Computed values

compound & space group & functional & result \\
\hline
Sb3Te2S2 & C2/m, #12 & r2SCAN+rVV10 & Fermi-level DOS projected onto Sb 5s orbitals (per eV per Sb atom) 0.013; Fermi-level DOS projected onto Sb 5p orbitals (per eV per Sb atom) 0.37; Fermi-level DOS projected onto Te 5s orbitals (per eV per Te atom) 0.026; Fermi-level DOS projected onto Te 5p orbitals (per eV per Te atom) 0.094; Fermi-level DOS projected onto S 3p orbitals (per eV per S atom) 0.092 \\
CoNi6Rh & P4/mmm, #123 & r2SCAN meta-GGA & Fermi-level DOS projected onto Co 3d orbitals (per eV per Co atom) 1.01; Fermi-level DOS projected onto Ni 3d orbitals (per eV per Ni atom) 0.90; Fermi-level DOS projected onto Rh 4d orbitals (per eV per Rh atom) 0.85 \\
HfCr6Ge6 & Amm2, #38 & r2SCAN meta-GGA & Fermi-level DOS projected onto Hf 5d orbitals (per eV per Hf atom) 0.81; Fermi-level DOS projected onto Cr 3d orbitals (per eV per Cr atom) 0.69; Fermi-level DOS projected onto Ge 4s orbitals (per eV per Ge atom) 0.036; Fermi-level DOS projected onto Ge 4p orbitals (per eV per Ge atom) 0.14 \\
Ti2Mn3Si & P63/mmc, #194 & r2SCAN meta-GGA & Fermi-level DOS projected onto Ti 3d orbitals (per eV per Ti atom) 0.70; Fermi-level DOS projected onto Mn 3d orbitals (per eV per Mn atom) 0.50; Fermi-level DOS projected onto Si 3p orbitals (per eV per Si atom) 0.14 \\
V3Mo2Mn & Cmmm, #65 & r2SCAN meta-GGA & Fermi-level DOS projected onto V 3d orbitals (per eV per V atom) 0.43; Fermi-level DOS projected onto Mo 4d orbitals (per eV per Mo atom) 0.31; Fermi-level DOS projected onto Mn 3d orbitals (per eV per Mn atom) 0.40 \\
Ti2Fe & Cmcm, #63 & r2SCAN meta-GGA & Fermi-level DOS projected onto Ti 3d orbitals (per eV per Ti atom) 0.71; Fermi-level DOS projected onto Fe 3d orbitals (per eV per Fe atom) 0.38 \\
CrFe14Ga & Cmmm, #65 & r2SCAN meta-GGA & Fermi-level DOS projected onto Cr 3d orbitals (per eV per Cr atom) 0.69; Fermi-level DOS projected onto Fe 3d orbitals (per eV per Fe atom) 0.49; Fermi-level DOS projected onto Ga 4s orbitals (per eV per Ga atom) 0.027; Fermi-level DOS projected onto Ga 4p orbitals (per eV per Ga atom) 0.23 \\
MgPdAu4 & C2/m, #12 & r2SCAN meta-GGA & Fermi-level DOS projected onto Pd 4d orbitals (per eV per Pd atom) 0.29; Fermi-level DOS projected onto Au 5d orbitals (per eV per Au atom) 0.075 \\
Pr3Mn4Sn4 & Immm, #71 & r2SCAN meta-GGA & Fermi-level DOS projected onto Pr 5d orbitals (per eV per Pr atom) 0.81; Fermi-level DOS projected onto Mn 3d orbitals (per eV per Mn atom) 0.48; Fermi-level DOS projected onto Sn 5s orbitals (per eV per Sn atom) 0.011; Fermi-level DOS projected onto Sn 5p orbitals (per eV per Sn atom) 0.14 \\
HfMn4Ga & F-43m, #216 & r2SCAN meta-GGA & Fermi-level DOS projected onto Hf 5d orbitals (per eV per Hf atom) 0.43; Fermi-level DOS projected onto Mn 3d orbitals (per eV per Mn atom) 0.55; Fermi-level DOS projected onto Ga 4s orbitals (per eV per Ga atom) 0.021; Fermi-level DOS projected onto Ga 4p orbitals (per eV per Ga atom) 0.27 \\
Mn13Fe2 & P-1, #2 & r2SCAN meta-GGA & Fermi-level DOS projected onto Mn 3d orbitals (per eV per Mn atom) 0.42; Fermi-level DOS projected onto Fe 3d orbitals (per eV per Fe atom) 0.29 \\
YCoIrGe2 & I-4m2, #119 & r2SCAN meta-GGA & Fermi-level DOS projected onto Y 4d orbitals (per eV per Y atom) 0.58; Fermi-level DOS projected onto Co 3d orbitals (per eV per Co atom) 0.71; Fermi-level DOS projected onto Ir 5d orbitals (per eV per Ir atom) 0.42; Fermi-level DOS projected onto Ge 4s orbitals (per eV per Ge atom) 0.022; Fermi-level DOS projected onto Ge 4p orbitals (per eV per Ge atom) 0.21 \\
La12SnSi6 & Im-3, #204 & r2SCAN meta-GGA & Fermi-level DOS projected onto La 5d orbitals (per eV per La atom) 0.77; Fermi-level DOS projected onto La 4f orbitals (per eV per La atom) 0.064; Fermi-level DOS projected onto Sn 5s orbitals (per eV per Sn atom) 0.011; Fermi-level DOS projected onto Sn 5p orbitals (per eV per Sn atom) 0.028; Fermi-level DOS projected onto Si 3p orbitals (per eV per Si atom) 0.083 \\
Au4InGeSb2 & Fmmm, #69 & r2SCAN meta-GGA & Fermi-level DOS projected onto Au 5d orbitals (per eV per Au atom) 0.12; Fermi-level DOS projected onto In 5s orbitals (per eV per In atom) 0.15; Fermi-level DOS projected onto In 5p orbitals (per eV per In atom) 0.42; Fermi-level DOS projected onto Ge 4s orbitals (per eV per Ge atom) 0.054; Fermi-level DOS projected onto Ge 4p orbitals (per eV per Ge atom) 0.93; Fermi-level DOS projected onto Sb 5s orbitals (per eV per Sb atom) 0.046 \\
Zr5GaSb2 & I4/mcm & r2SCAN meta-GGA & Fermi-level DOS projected onto Zr 4d orbitals (per eV per Zr atom) 0.71; Fermi-level DOS projected onto Ga 4s orbitals (per eV per Ga atom) 0.004; Fermi-level DOS projected onto Ga 4p orbitals (per eV per Ga atom) 0.12; Fermi-level DOS projected onto Sb 5s orbitals (per eV per Sb atom) 0.008; Fermi-level DOS projected onto Sb 5p orbitals (per eV per Sb atom) 0.072 \\
MnAu3 & Pmmn, #59 & r2SCAN meta-GGA & Fermi-level DOS projected onto Mn 3d orbitals (per eV per Mn atom) 0.33; Fermi-level DOS projected onto Au 5d orbitals (per eV per Au atom) 0.079 \\
Y2Ga5Al & I4/mmm, #139 & r2SCAN meta-GGA & Fermi-level DOS projected onto Y 4d orbitals (per eV per Y atom) 0.50; Fermi-level DOS projected onto Ga 4s orbitals (per eV per Ga atom) 0.11; Fermi-level DOS projected onto Ga 4p orbitals (per eV per Ga atom) 0.27; Fermi-level DOS projected onto Al 3p orbitals (per eV per Al atom) 0.25 \\
MgPtCuZn & I-4m2, #119 & r2SCAN meta-GGA & Fermi-level DOS projected onto Pt 5d orbitals (per eV per Pt atom) 0.22; Fermi-level DOS projected onto Cu 3d orbitals (per eV per Cu atom) 0.12; Fermi-level DOS projected onto Zn 3d orbitals (per eV per Zn atom) 0.006 \\
SrAu5Ge2 & Immm, #71 & r2SCAN meta-GGA & Fermi-level DOS projected onto Sr 4d orbitals (per eV per Sr atom) 0.29; Fermi-level DOS projected onto Au 5d orbitals (per eV per Au atom) 0.085; Fermi-level DOS projected onto Ge 4s orbitals (per eV per Ge atom) 0.062; Fermi-level DOS projected onto Ge 4p orbitals (per eV per Ge atom) 0.41 \\
LaCoIr & C2/m, #12 & r2SCAN meta-GGA & Fermi-level DOS projected onto La 5d orbitals (per eV per La atom) 0.23; Fermi-level DOS projected onto La 4f orbitals (per eV per La atom) 0.044; Fermi-level DOS projected onto Co 3d orbitals (per eV per Co atom) 0.59; Fermi-level DOS projected onto Ir 5d orbitals (per eV per Ir atom) 0.38 \\
Hf2Co2Zn3 & C2/m, #12 & r2SCAN meta-GGA & Fermi-level DOS projected onto Hf 5d orbitals (per eV per Hf atom) 0.76; Fermi-level DOS projected onto Co 3d orbitals (per eV per Co atom) 0.57; Fermi-level DOS projected onto Zn 3d orbitals (per eV per Zn atom) 0.013 \\
ScNiCuIn & F-43m, #216 & r2SCAN meta-GGA & Fermi-level DOS projected onto Sc 3d orbitals (per eV per Sc atom) 0.81; Fermi-level DOS projected onto Ni 3d orbitals (per eV per Ni atom) 0.62; Fermi-level DOS projected onto Cu 3d orbitals (per eV per Cu atom) 0.14; Fermi-level DOS projected onto In 5s orbitals (per eV per In atom) 0.026; Fermi-level DOS projected onto In 5p orbitals (per eV per In atom) 0.46 \\
Ce2PuO4Te & P4/mmm, #123 & r2SCAN+U & Fermi-level DOS projected onto Ce 5d orbitals (per eV per Ce atom) 0.026; Fermi-level DOS projected onto Ce 4f orbitals (per eV per Ce atom) 0.54; Fermi-level DOS projected onto Pu 6d orbitals (per eV per Pu atom) 0.011; Fermi-level DOS projected onto Pu 5f orbitals (per eV per Pu atom) 1.42; Fermi-level DOS projected onto O 2p orbitals (per eV per O atom) 0.039; Fermi-level DOS projected onto Te 5s orbitals (per eV per Te atom) 0.002 \\
Sc4Fe3Ga16 & P4/mmm, #123 & r2SCAN meta-GGA & Fermi-level DOS projected onto Sc 3d orbitals (per eV per Sc atom) 0.40; Fermi-level DOS projected onto Fe 3d orbitals (per eV per Fe atom) 0.87; Fermi-level DOS projected onto Ga 4s orbitals (per eV per Ga atom) 0.030; Fermi-level DOS projected onto Ga 4p orbitals (per eV per Ga atom) 0.16 \\